* SiCl2 adsorbed on bare Rh(111), coverage 1.01 per nm², intact: vdW-DF2 (remark: at best metastable, as a reacted form is lower in r2SCAN+rVV10) min. d(Si–Rh), adsorbate Si to surface Rh 2.33 angstrom